Simulation summary

compound; space group; system; method; remark; result
an extra Cu atom in amorphous AlN; -; charge +1, mean over cells' lowest sites; DFT (r2SCAN); "this method missed its lab check; a learned potential made the glass"; shortest Cu–X distance (X = any atom) 1.84 angstrom
gas-phase reaction MoOF4 + SiF(OSiH3)3 → Mo(OSi(OSiH3)3)F5; -; "second reactant: a molecular model of a fluoride; surface modeled: silica"; transition-state theory with Eckart tunneling on PBE0-D3(BJ)//ωB97X-D3(BJ) (ωB97X-V for some structures); not checked against measurements; "log₁₀ of the second-order rate constant (cm³ molecule⁻¹ s⁻¹) in the infinite-pressure limit at 100 °C -33.0; log₁₀ of the second-order rate constant (cm³ molecule⁻¹ s⁻¹) in the infinite-pressure limit at 200 °C -29.4; log₁₀ of the second-order rate constant (cm³ molecule⁻¹ s⁻¹) in the infinite-pressure limit at 300 °C -27.0; log₁₀ of the second-order rate constant (cm³ molecule⁻¹ s⁻¹) in the infinite-pressure limit at 400 °C -25.3"
gas-phase PHCl₂ fragmenting into PCl₂ and atomic hydrogen; -; -; PBE0-D3(BJ)//ωB97X-D3(BJ); not checked against measurements; bond cleavage energy at 0 K 2.90 eV
single Ta-for-Si substitution in the terminating Si plane of IrSi(011); -; indexed with b < a < c; r2SCAN+rVV10 on rescaled rev-vdW-DF2 geometries; "the same calculation in rev-vdW-DF2 missed its lab check on pure metals; reference state: a whole plane shifted sideways, so it may depend on the slab's size"; segregation energy E_seg with respect to the same type of site at a depth of 4.5 Å (negative if this site is favoured) 0.43 eV
a-MoO₃ surface (4.1 OH nm⁻²) representing the native oxide of molybdenum; -; "reaction O-H* + MoCl5 → O-MoCl4* + HCl at a full inhibitor layer of aniline (bound by aniline + OH* → C6H6N* + H2O; 2.7 per nm²), less one molecule per cell,, 1.46 nm² periodic slab model"; optB88-vdW//r2SCAN+rVV10; "not checked against measurements; one patch of a glass that a learned potential made"; reaction energy from the separated reactants to the adsorbed products -1.15 eV
aqueous conversion of [Cu(C5H7O2)(H2O)] (distorted T-shaped, singlet, ligand bound by 2 carbonyl O) to [Cu(C5H7O2)(H2O)2] (tetrahedral, singlet, ligand bound by 2 carbonyl O); -; "balanced by liquid water; ligand, in any protonation state: acetylacetonate"; ωB97M-V/SMD//B3LYP-D4 with no outer waters; not checked against measurements; standard-state Gibbs free energy change (25 °C) 12.8 kJ/mol
hydroxylated (101) surface of α-cristobalite SiO₂, 4.9 OH nm⁻², all single silanols; -; reaction O-H* + SiMe3(OMe) → O-SiMe2(OMe)* + CH4 (first ligand exchange), 1.63 nm² simulation cell; RPBE//r2SCAN+rVV10; r2SCAN+rVV10 missed its lab check on barriers; "activation barrier relative to the adsorbed state 2.09 eV; E_TS relative to separated reactants 2.10 eV; E_a,rev (from adsorbed products) 3.19 eV"
InGaZnO4; P2/m; Zn on Ga's site, Ga and Zn ordered in rows, charge 0, spin 1/2, about Cs symmetry, nucleus: Zn with 5 O at 1.96 to 2.17 Å, 2.07 Å from the atom with the most spin, mean of 2 alike; hybrid DFT (HSE06); -; "C_Q(⁶⁷Zn) 19.3 MHz; quadrupole asymmetry parameter 0.29; Voronoi spin population of the atom -0.002 electrons; integrated s spin density inside the atomic PAW sphere -0.003 electrons; integrated p spin density inside the atomic PAW sphere -0.005 electrons; integrated d spin density inside the atomic PAW sphere 0.005 electrons"
gas-phase reaction GaCl2(NEt2) → GaCl2 + NEt2; -; -; ωB97M(2)//PBE0-D3(BJ); not checked against measurements; reaction enthalpy for bond cleavage at 298 K 317.4 kJ/mol
amorphous InGaZnO_x (In/Ga/Zn molar ratio 4/2/3); -; Zn atom (bonded to 5 O at 1.99 to 2.17 Å), no defects, quench #2; r2SCAN with semicore states; "such values missed their lab check; a learned potential made the glass"; ⁶⁷Zn quadrupole coupling constant (C_Q) 17.5 MHz
interstitial Ru atom in fluorinated silicate glass (SiOF) containing 7% F; -; cell average, taking the minimum-energy configuration from each cell; DFT (r2SCAN); "not checked against measurements; the glass is a bond-switching model"; "(+2/+1) CTL above the VBM 1.37 eV; (+1/0) CTL above the VBM 3.73 eV; (0/-1) CTL above the VBM 4.69 eV"
monoclinic ZrO2; P21/c; vacancy of O next to a vacancy of Zr, charge -2, on the O site with 3 Zr at 2.05 to 2.16 Å; DFT (r2SCAN); -; "net atomic charge from Bader analysis for one O atom 2.2 Å from the center of the defect -1.22 e; net atomic charge from Bader analysis for one O atom 2.3 Å from the center of the defect -1.21 e; net atomic charge from Bader analysis for one O atom 2.5 Å from the center of the defect -1.28 e; net atomic charge from Bader analysis for one O atom 2.6 Å from the center of the defect -1.28 e; net atomic charge from Bader analysis for one Zr atom 2.7 Å from the center of the defect 2.60 e; net atomic charge from Bader analysis for one O atom 3.0 Å from the center of the defect -1.32 e"
polar o-phase (Pca21) Hf₀.₅Zr₀.₅O₂ (011) film with 8 layers of metal ions and vacuum on both sides; -; polar along c, Hf and Zr ordered in alternate layers, after adsorption of 3 HCl on each face of the 37 Å² cell; LDA on r2SCAN+rVV10 geometries; "not checked against measurements; includes the effect of the field from its faces' net charge; it may have no barrier to the lower form; only metastable"; "surface excess energy per unit area relative to the parent crystal and gaseous HCl at 0 K, averaged over both sides -0.257 J/m2; formation energy relative to monoclinic P21/c bulk and gas-phase HCl at 0 K -31.7 meV per cation"
orthorhombic tantalum(V) nitride; -; Tiᵢ; G₀W₀@r2SCAN + r2SCAN relaxation energies; "a lower state may be missing; less sure for a partly filled d or f shell; a charge may not be stable; not converged with the cell's size; not checked against measurements"; "(+4/+3) CTL above the VBM 1.39 eV; (+1/0) CTL above the VBM 2.06 eV"
amorphous InGaZnO_x (In/Ga/Zn molar ratio 1/1/2); -; "Ga atom (with a share of the trapped electrons; neighbours O at 1.86, 1.92 and 1.95 Å; nearest metal Zn at 2.41 Å; 3.28 Å from the defect) at interstitial H (charge -1; as a hydroxyl; nearest metals Zn at 2.3 Å, Zn at 2.3 Å, Ga at 2.5 Å, Ga at 2.8 Å and In at 3.0 Å)"; DFT (r2SCAN); "such values missed their lab check; a learned potential made the glass; metals trap two of the electrons, and in HSE06 such forms are almost never as stable as charge +1"; "⁷¹Ga quadrupole coupling constant (C_Q) -22.2 MHz; η (EFG) 0.41"
Zr5InPb3; P63/mcm; r2SCAN structure; hybrid DFT (HSE06); -; "(ρ₀λ)_a, constant mean free path 37.8 ×10⁻¹⁶ Ω m²; (ρ₀λ)_c, constant mean free path 15.3 ×10⁻¹⁶ Ω m²; constant-mean-free-path ρλ (harmonic mean over the three principal axes) 25.4 ×10⁻¹⁶ Ω m²"
amorphous In-Ga oxide (In:Ga = 3:1); -; "In atom (bonded to 6 O; 3.71 Å from the defect) at an O vacancy holding one H (charge -1; as H on metal; the missing O was bonded to 2 In and 2 Ga; nearest metals Ga at 2.0 Å, In at 2.2 Å, In at 2.4 Å, Ga at 2.5 Å and Ga at 3.3 Å)"; LAK on r2SCAN geometries; "such values missed their lab check, which had only other elements; a learned potential made the glass; it may ionize in a larger cell; metals trap two of the electrons, and in HSE06 such forms are almost never as stable as charge +1; includes a lasting rearrangement of the glass"; ¹¹⁵In nuclear quadrupole coupling constant (C_Q) 172 MHz
gaseous InMe2(OSiH3); -; name: dimethyl(siloxo)indium; r2SCAN-D4//ωB97X-D3(BJ); not checked against measurements; "vertical ionization energy 9.07 eV; adiabatic ionisation potential (AIP) 8.52 eV; EA_ad 0.89 eV; anion vertical detachment energy 1.76 eV"
the reaction Cu(dmap)2* → Cu(CH3N(CH3)CH2C(CH3)O)(dmap)* + H* on Al-terminated θ-CuAl2(001) precovered with 3.8 CH3 per nm²; -; 1.83 nm² cell, dmap: 1-dimethylamino-2-propoxide; r2SCAN+rVV10//rev-vdW-DF2; "the same calculation in rev-vdW-DF2 missed its lab check on clean surfaces' barriers; the surface itself rearranges; the layer rearranges into a higher form than its reference, and a lower one may exist; the barrier may be too high, as the path starts above the reactants' lowest state; the search may have missed a lower arrangement of the layer"; forward barrier E_a,fwd, referenced to the adsorbed reactant 1.88 eV
bond cleavage in isolated FeH⁻ to give Fe + H⁻; -; -; ωB97M-V//ωB97X-D3(BJ); not checked against measurements; E_diss at 0 K 1.99 eV
amorphous In-Ga-O with In:Ga = 1:2; -; Ga atom (bonded to 4 O at 1.85 to 1.86 Å), no defects, quench #1; DFT (r2SCAN); "such values missed their lab check; a learned potential made the glass; the sign means little, as η is near 1"; "⁷¹Ga quadrupole coupling constant (C_Q) -13.6 MHz; η (EFG) 0.94"
interstitial O in the near-interface region of the Al₂O₃/GaN(0001) system; -; 3.1 Å into the amorphous Al2O3 from interface 1, the Ga face, (0001), of GaN against Al2O3, bonded to 2 Al + 1 O at charge 0, bonded to 3 Al at charge -2; TASK; "one site in one model; a metastable level in HSE06; the same calculation in HSE06 missed its lab check"; "(0/-1) charge transition level above the VBM of GaN 0.44 eV; (-1/-2) charge transition level above the VBM of GaN 0.15 eV"
amorphous In-Ga-Zn oxide (In:Ga:Zn = 2:1:1); -; O atom (bonded to 2 In and 1 Ga at 1.81 to 2.19 Å), defect-free, quenched sample 7; LAK on r2SCAN geometries; "such values missed their lab check; a learned potential made the glass"; ¹⁷O NMR quadrupolar coupling parameter C_Q 4.29 MHz
m-hafnium dioxide; -; (N_O–Si_Hf) defect complex, charge 0, spin 1/2, on the O site with 4 Hf at a mean 2.20 Å, about C1 symmetry, nucleus: Si with 3 O at 1.65 to 1.71 Å and 1 N at 1.77 Å, part of the defect, 1.77 Å from the atom with the most spin; hybrid DFT (HSE06); "this charge is never the stable one; the isotropic part lacks core polarization"; "smallest-magnitude principal value of the ²⁹Si hyperfine tensor 38.5 MHz; median-magnitude eigenvalue of A(²⁹Si) 39.6 MHz; ²⁹Si principal hyperfine coupling constant of largest magnitude 41.9 MHz"